DFT results

| compound | space group | method | remark | result |
|---|---|---|---|---|
| tetragonal RuBaAs | #129 | r2SCAN+SOC | - | density of states within about 0.2 eV of the Fermi energy 0.630 states/eV per atom |
| monoclinic ZnSn$_{2}$PbSeS$_{3}$ | #8 | hybrid DFT (HSE06) | doubtful | hole effective mass m$_{h}$* harmonically averaged over directions 0.635 m₀ |